When S diffusion along the Σ17 (410)[001] symmetric tilt grain boundary in fcc Cu is calculated with PBEsol (remark: the same calculation in r2SCAN missed its lab check), the segregation energy from the energetically most favorable site in bulk copper (negative if exothermic) is -0.94 eV.